Simulation summary

C6H10N4O4 (space group P-1)
functional: r²SCAN+rVV10
electron mass (at 5° from the normal to the bc plane): 1.3 m_e
electron mass (at 2° from b): 2.0 m_e